Calculated properties

crystal, space group, system, method, remark, result
α-quartz SiO2, P3221, "Pb on Si's site, charge -1, spin 1/2, about C1 symmetry, nucleus: O with 1 Si at 1.57 Å and 1 Pb at 2.11 Å, 2.11 Å from the atom with the most spin", r2SCAN on HSE06 geometries, in a test radical the isotropic part was over 25% off the all-electron value, isotropic hyperfine parameter a for ¹⁷O -64.8 MHz; uniaxial hyperfine constant b of the oxygen-17 nucleus (A∥ = a + 2b) -9.82 MHz
a-GaZnO (Ga:Zn = 1:1), -, "O atom (neighbours Ga at 1.82 Å (which has 4 O), Zn at 1.91 Å (4 O), Zn at 1.98 Å (4 O); 3.44 Å from the defect) at an O vacancy holding two H (charge 0; as two H on metals; the missing O was bonded to 2 Ga and 1 Zn; nearest metals Ga at 1.8 Å, Ga at 1.9 Å, Zn at 2.4 Å, Zn at 2.6 Å and Ga at 3.4 Å)", LAK ΔSCF on r2SCAN geometries, not checked against measurements; a learned potential made the glass; includes a lasting rearrangement of the glass, core-electron binding energy shift ΔCEBE of O 1s from the O mean in the defect-free film -0.48 eV
HfO2, P42/nmc, "Co on Hf's site, in the growth that favours it most, with chemical potentials relative to the elements of -1.77 eV for Co and -9.07 eV for Hf", r2SCAN with HSE06 band edges, not checked against measurements, "defect formation energy ΔHD,q (q = 0, EF = EV) 2.47 eV; defect formation energy ΔHD,q (q = -1, EF = EV) 3.96 eV; defect formation energy ΔHD,q (q = -2, EF = EV) 6.31 eV; defect formation energy ΔHD,q (q = -3, EF = EV) 11.64 eV; defect formation energy ΔHD,q (q = -4, EF = EV) 16.53 eV; defect formation energy with EF halfway between the VBM and CBM -0.06 eV"
amorphous In-Ga-Zn oxide (In:Ga:Zn = 2:1:3), -, "O atom (neighbours Zn at 1.90 Å (which has 4 O), Zn at 1.97 Å (4 O), Zn at 1.99 Å (4 O), In at 2.17 Å (5 O); 2.78 Å from the defect) at an O vacancy holding one H (charge -1; as H on metal; the missing O was bonded to 1 In, 1 Ga and 1 Zn; nearest metals Zn at 1.7 Å, Ga at 1.7 Å, In at 2.3 Å, In at 2.8 Å and Zn at 3.2 Å)", HSE06 ΔSCF on r2SCAN geometries, "not checked against measurements; a learned potential made the glass; it may ionize in a larger cell; metals trap two of the electrons, and in HSE06 such forms are almost never as stable as charge +1; without the cell's charged background, about 0.2 eV higher per unit of positive charge", core-electron binding energy shift ΔCEBE of O 1s from the O mean in the defect-free film -0.48 eV
amorphous Ga-Zn oxide (Ga:Zn = 5:1), -, "Ga atom (bonded to 5 O; to 4 O without the defect; 3.50 Å from the defect) at an O vacancy holding two H (charge 0; as two H on metals; the missing O was bonded to 3 Ga; nearest metals Ga at 1.7 Å, Ga at 1.9 Å, Ga at 2.1 Å, Zn at 2.9 Å and Ga at 3.0 Å)", r2SCAN, such values missed their lab check; a learned potential made the glass, nuclear quadrupole coupling constant C_Q of ⁷¹Ga 18.5 MHz; EFG asymmetry parameter η 0.69
heavily doped BAs (F-43m) with 1.56% substitution of B by Zn ([Zn] = 5.7×10²⁰ cm⁻³), -, "periodic neutral impurities, r2SCAN lattice of the undoped host, spin-orbit coupling neglected", HSE06 on r2SCAN geometries, not checked against measurements, hole Fermi energy Ev − EF of the undoped host at equal hole density in the rigid-band approximation 0.248 eV; D(EF) for rigid bands of the pure host at matched hole density 3.6e+21 per eV per cm³
SiO2 on Si(001), -, Si atom (bonded to 4 Si at 2.33 to 2.35 Å; 2.6 Å from the defect's centre; 6.4 Å into the Si from the other interface) at interstitial H (charge -1; 8.9 Å into the Si from the interface) in a stack, PBEsol ΔSCF on HSE06 geometries, atoms' shifts narrowly missed their lab check; one small model of the interface; the frozen core made Si's shifts 12% too large in test molecules, "XPS binding-energy shift of Si 2p from the same atom's defect-free value -0.51 eV; Si 2p binding-energy shift excluding final-state screening, vs. the same atom with no defect -0.47 eV; final-state term of ΔEB(Si 2p) relative to the same atom in the defect-free model -0.04 eV"
a-InGaO (In:Ga = 2:1), -, "O atom (bonded to 3 In and 1 Ga; 3.63 Å from the defect) at interstitial H (charge -1; as H on metal; nearest metals In at 1.9 Å, In at 2.0 Å, In at 2.3 Å, Ga at 3.2 Å and In at 3.3 Å)", HSE06 on r2SCAN geometries, such values missed their lab check; a learned potential made the glass; usually not the lowest form at this charge, ¹⁷O QCC (C_Q) 2.39 MHz
TiSi, "Pnma, no. 62", "vacancy-assisted rhodium migration, replacing silicon, paired with a silicon vacancy, with b < c < a", PBEsol on r2SCAN geometries, not checked against measurements; an upper bound; activation energies built on it missed their lab check, "migration energy along [010] 2.13 eV; upper bound on the migration barrier for three-dimensional diffusion 2.90 eV; maximum saddle-point energy of the dopant-moving jumps, with the lowest dopant–vacancy pair as zero 1.61 eV"
Ta3B4, "Immm, no. 71", -, r2SCAN, not checked against measurements, "G/A (ballistic) across (111) 0.722 ×10¹⁵ S/m²; ballistic conductance per area, mean over all planes 0.706 ×10¹⁵ S/m²"
gaseous InMe3(OMe2), -, name: (dimethyl ether)trimethylindium, G0W0@ωB97X-D3(BJ)//ωB97X-D3(BJ), not checked against measurements, "EB of occupied level 14 (numbered from the HOMO, degenerate levels grouped) 23.1 eV; EB of occupied level 15 (numbered from the HOMO, degenerate levels grouped) 24.3 eV; EB of occupied level 16 (numbered from the HOMO, degenerate levels grouped) 32.9 eV"
rhombohedral BaTiO3, R3m, "Sn on Ba's site, with the pure elements as reservoirs", HSE06, not checked against measurements, "defect formation energy with EF halfway between the VBM and CBM 4.81 eV; favored charge state for the Fermi level at the gap center 0.00 e; defect formation energy ΔHD,q (q = +2, EF = EV) 1.12 eV; defect formation energy ΔHD,q (q = 0, EF = EV) 4.81 eV"
α-Al2O3, "R-3c, no. 167", "antimony on the aluminum site, charge state -2, Sb relaxed off-center", PBEsol (partly with r2SCAN force constants) + T-matrix, not checked against measurements; the defect's scattering is probably a little low; a charged defect's resonance can depend on the cell's size; the change in the bonds probably reaches beyond the atoms calculated, "lowest-lying phonon scattering resonance frequency, phase-shift derived, sharp or broad 3.8 THz"
Se vacancy with added 2 H near the interface of amorphous Al2O3 on monolayer WSe2, -, "distance to interface 1 = 1.6 Å, in 1L-WSe2", HSE06+D3(BJ), one site in one model, net spin moment of the cell at charge 0 0.00 μB
near-interface Ge vacancy in SiO2/Si0.5Ge0.5(001) (Si0.5Ge0.5 pseudomorphic to Si), -, "9.0 Å from interface 2 on the Si0.5Ge0.5 side, at a site with 2 Ge and 2 Si nearest neighbours", HSE06, one site in one model; the defect moves or rebonds away from this site, "net spin moment of the cell at charge -3 1 μB; minimum Si-Ge distance across the vacancy (q = -3) 2.46 Å; highest Hirshfeld atomic spin density, on Si, q = -3 0.22 μB"
Cu3Al, Pmmn, "free-standing 0.98 nm diameter [001] nanowire, with the a axis shorter than b, 28 atoms per repeat, as Al7Cu21", r2SCAN, this method missed its lab check on elements' work functions, electron work function 4.49 eV